{"formula": "bare Ru(0001) surface relative to amorphous TiO₂ with 4.1 OH nm⁻²", "case": "initial uptake of (2,4-dimethylpentadienyl)(ethylcyclopentadienyl)ruthenium with no inhibitor, precursor pressure at the surface 10 Pa", "xc": "transition-state theory on r2SCAN+rVV10 (no better than guessing on published processes)", "remark": "this method missed its lab check on sticking probabilities; first steps on ideal surfaces, not a film's selectivity; one patch of a glass that a learned potential made; this approach missed its lab check on selectivity; uptake on Ru(0001) may be too high; uptake on TiO2 is rough", "lg of the substrate-to-substrate uptake rate ratio, Ru(0001) divided by TiO₂, T = 250 °C": 1.7, "lg of the substrate-to-substrate uptake rate ratio, Ru(0001) divided by TiO₂, T = 350 °C": 2.2}